| crystal | symmetry | case | method | remark | result |
|---|---|---|---|---|---|
| orthorhombic Re2P | No. 62 | after r2SCAN structural relaxation, unit cell with b < a < c | HSE06 + Boltzmann transport with a constant relaxation time | the same calculation in r2SCAN missed its lab check on Hall coefficients for a constant mean free path | ordinary weak-field Hall coefficient at 295 K (negative if electron-like) (field along a) -2.51 ×10⁻¹⁰ m³/C; ordinary weak-field Hall coefficient at 295 K (negative if electron-like) (field along b) -2.74 ×10⁻¹⁰ m³/C; ordinary weak-field Hall coefficient at 295 K (negative if electron-like) (field along c) 0.683 ×10⁻¹⁰ m³/C; ordinary weak-field Hall coefficient at 295 K (negative if electron-like) (averaged over directions) -1.52 ×10⁻¹⁰ m³/C |
| zinc-blende SiGe | - | Ir incorporated on the Si sublattice, an ordered alloy, charge +1, atom: Si with 4 Ge at 2.40 to 2.42 Å, 3.9 Å from the defect | HSE06 ΔSCF on r2SCAN geometries | such values missed their lab check; one k-point can split like atoms by about 0.3 eV; the frozen core may make Si's shifts 10 to 20% too large | core-level Si 2p binding-energy shift (relative to the perfect crystal) 0.20 eV |
| W | Im-3m | interstitial O | PBEsol + defect scattering theory | spin-orbit coupling would change it | residual resistivity in the dilute limit 6.65 μΩ cm per at.% |
| the gas-phase reaction Si(OCH3)3(CH2CH2CH3) + HOSiH2OSiH2OH → Si(OCH3)2(CH2CH2CH3)(OSiH2OSiH2OH) + CH3OH | - | second reactant: a molecular model of a pair of neighbouring silanols; surface modeled: silica | transition-state theory with Eckart tunneling on r2SCAN-D4//ωB97X-D3(BJ) | not checked against measurements; a proton relay through the neighboring OH wasn't searched, and can be far lower | log10 of the rate constant in cm³ molecule⁻¹ s⁻¹ (100 °C, high-pressure limit) -24.2; log10 of the rate constant in cm³ molecule⁻¹ s⁻¹ (200 °C, high-pressure limit) -22.8; log10 of the rate constant in cm³ molecule⁻¹ s⁻¹ (300 °C, high-pressure limit) -21.8; log10 of the rate constant in cm³ molecule⁻¹ s⁻¹ (400 °C, high-pressure limit) -21.1 |
| one Ta atom on free-standing monolayer 1H-WSe2 with O in place of one Se of the upper face | - | - | rev-vdW-DF2 on r2SCAN+rVV10 geometries | the same calculation in r2SCAN+rVV10 missed its lab check; a lower state that displaces an atom of the sheet isn't counted | binding energy (at its deepest site, against the free atom, positive if bound) 3.93 eV; energy relative to an adatom on the pristine sheet (at its deepest site) -2.10 eV |
| gas-phase reaction CH2CHCHCCCH2 → CH2CCHCCCH2 + H | - | - | r2SCAN+rVV10//PBE0-D3(BJ) | not checked against measurements | reaction enthalpy at 298 K 363.8 kJ/mol |
| atomic Ti adsorbed on Si-terminated C54-TiSi2(111) precovered with 2.2 Ti(Cp) per nm² | - | slab area 1.82 × 10⁻¹⁴ cm² per cell | r2SCAN+rVV10//rev-vdW-DF2 | the same calculation in rev-vdW-DF2 missed its lab check on clean surfaces; the program warned about an electronic state | formation energy (against Ti(s)) -0.13 eV |
| hydroxylated wz-ZnO(0001) (5.6 μ-OH nm⁻²) | - | O atom (in C2H5O3Zn; bonded to O and C) of the adsorbed product of the step O-ZnEt* + O3 → O-Zn(CH2CH2-OOOH)* (earlier: ZnEt2 binds at O-H and loses Et as C2H6), adsorbate coverage of 0.92 per nm² | r2SCAN ΔSCF on r2SCAN+rVV10 geometries | its lab check passed, but had no case like this; the slab has an unscreened polarization field; the slab's own field lowers the top's lines by roughly 0.2 eV against the substrate's; the product may have lower forms; less sure, as electrons probably drifted into a level that the hole pulls down | core-level O 1s binding energy (from the vacuum level of the adsorbate-free surface, calibrated to one measured line) 537.01 eV; core-level O 1s binding-energy shift (relative to the substrate's own line) 3.73 eV |